DFT results

## CoRh2Ni3Zn6 (space group Immm)
LDA results
N(E) within ~0.4 eV of E_F: 0.601 states/eV per atom

## Ca4Ir2Pt2C3N (space group Fmmm), on the lattice of Sr4Ir2Pt2C3N
SG4 results
N(E) within ~0.4 eV of E_F: 0.377 states/eV per atom